Simulation summary

[GGA-PBEsol] Ti2HfC3 (space group P3m1, no. 156) (remark: doubtful: the gap is so narrow that the bands may be inverted): hole mass (harmonic mean over directions) = 0.868 m_e
[GGA-PBEsol] Ga5P4Sb (space group I-4): hole mass (harmonic mean over directions) = 0.188 m_e, shear modulus (Hill average) = 47.66 GPa, Young's modulus (Hill average) = 118.4 GPa, elastic constant C11 = 130.6 GPa, elastic constant C12 = 44.18 GPa